DFT results

ScAgZn<sub>2</sub> intermetallic in No. 225, neutral antisite Sc on the Ag sublattice, supercell of 32 atoms by r2SCAN+SOC → density of states N(E) averaged over approximately E<sub>F</sub> ± 0.4 eV 0.402 states/eV per atom